First-principles data

hexagonal As$_2$AuCa$_2$Cu (space group P$\bar{6}$m2) was studied in DFT-r2SCAN, where its sunlight absorbed by an opaque piece equals 58 %, its daylight through a 10 nm film equals 21 %, its width of hyperbolic range equals 0.00 eV and its mean interband ε2 from 800 to 2500 nm equals 5.9.
hexagonal Ba$_2$Si (dibarium silicide) (space group P$\bar{6}$2m) was studied in DFT-r2SCAN, where its permittivity at 633 nm (ε1) equals 2.8 and its permittivity at 633 nm (ε2) equals 18.
Within DFT-r2SCAN, Y2RuRh (space group P4/mmm) is found to have a volume of 19.7 Å³/atom.
tetragonal MnO$_4$Rh (space group I4$_1$md) was studied in r2SCAN+U, where its theoretical whole band gap of the insulating spin equals 1.41 eV.
cubic Cu$_3$F$_{12}$KNa$_4$ (space group Im$\bar{3}$) was studied in DFT-r2SCAN, where its mean Bader charge (K) equals 0.91 e, its mean Bader charge (Na) equals 0.90 e, its mean Bader charge (Cu) equals 1.43 e and its mean Bader charge (F) equals -0.73 e.
Within DFT-r2SCAN, tetragonal CuGa$_3$Pd$_{12}$ (space group P4/mmm) is found to have an electrons per atom (filled shells, Pd 4d) of 9.3, a band centre from the Fermi level (filled shells, Pd 4d) of -2.73 eV, an electrons per atom (filled shells, Cu 3d) of 9.7, a band centre from the Fermi level (filled shells, Cu 3d) of -2.35 eV, an electrons per atom (filled shells, Ga 4s) of 1.2 and a band centre from the Fermi level (filled shells, Ga 4s) of -6.67 eV.
tetragonal Ga$_5$OsU (space group P4/mmm) was studied in DFT-r2SCAN, where its electrons per atom (filled shells, Ga 4s) equals 1.0, its band centre from the Fermi level (filled shells, Ga 4s) equals -6.28 eV, its electrons per atom (filled shells, Ga 4p) equals 1.8 and its band centre from the Fermi level (filled shells, Ga 4p) equals -3.26 eV.
Within DFT-r2SCAN, ZrCo2Zn (space group P4/mmm) is found to have a field gradient Vzz (Zr) of 3.92 ×10²¹ V/m², a field gradient's asymmetry (Zr) of 0.00, a quadrupole coupling size (Zr) of 16.7 MHz, a highest NQR line (Zr) of 5.00 MHz, a field gradient Vzz (Co) of -2.72 ×10²¹ V/m² and a field gradient's asymmetry (Co) of 0.09.